DFT results

## Li₂Mn₃I₈ in R-3m
r2SCAN+rVV10 results
volume per atom: 33 A^3/atom

## Ca₃Zr₂O₇ (011) surface in Cmcm
r2SCAN+rVV10 results
remark: perhaps lowered by a distortion
γ_surf: 1.3 J/m²

## cubic indium germanate
r2SCAN+rVV10 results
density: 7.03 g/cc
energy above the convex hull of competing phases: -14 meV atom⁻¹
atomisation energy per atom: 4.92 eV/atom

## CeNiZn₄ in P-6m2
r²SCAN results
volume per atom: 16 A^3/atom